First-principles data

## Ba2MnTiO6 (space group R-3m)
r2SCAN+U results
C11: 254 GPa
C12: 84.1 GPa
C13: 70.2 GPa
C33: 305 GPa
C44: 60.3 GPa
C14: 0.9 GPa

## BaSrCoO4 (space group P21/m)
r2SCAN+U shifted to the HSE06 gap results
refractive index for 589 nm light polarised at an angle of 4° to the b-axis: 2.00
refractive index at 589 nm in a direction 21° from the a axis: 2.05
589 nm refractive index for polarization 40° off the c-axis: 2.07